Calculated properties

Ce-doped β-Ga₂O₃ (C2/m, 1.67% of Ga sites substituted, 6.3×10²⁰ cm⁻³) (neutral dopant in a periodic supercell, site coordinated by 6 O, undoped r2SCAN lattice parameters, without SOC) was studied in LAK on r²SCAN geometries (remark: not checked against measurements; dopant states pin the Fermi level, so the carrier count is an estimate), where its percentage contribution of cerium to the conduction band minimum (CBM) equals 0.3 % and its minority-spin CBM minus majority-spin CBM equals 0.002 eV.